Within DD-PBE0 on HSE06 geometries, the O–S complex (O(C)–S(C)) in 4H-silicon carbide (4H polytype, charge +1, spin 1/2, on the hexagonal site of C and the hexagonal site of C, about C1 symmetry, nucleus: Si with 1 O at 1.87 Å, 2 C at 1.88 to 1.89 Å, 1 Si at 2.39 Å and 1 S at 2.48 Å, 3.1 Å from the atom with the most spin) (remark: probably depends on the cell's size; sensitive to the k-mesh; rough, as it's sensitive to the k-mesh; the isotropic part lacks core polarization) is found to have an isotropic ²⁹Si hyperfine coupling a of -34.3 MHz and an axial ²⁹Si hyperfine coupling b (A∥ = a + 2b) of -5.39 MHz.
Within HSE06, the S–S complex (S(Si)–S(Si)) in silicon (charge +1, spin 1/2, about D3d symmetry, nucleus: Si with 4 Si at 2.35 to 2.36 Å, 4.51 Å from the atom with the most spin, mean of 6 alike) (remark: probably depends on the cell's size; sensitive to the k-mesh; the isotropic part lacks core polarization) is found to have an isotropic ²⁹Si hyperfine coupling a of -7.87 MHz and an axial ²⁹Si hyperfine coupling b (A∥ = a + 2b) of -0.06 MHz.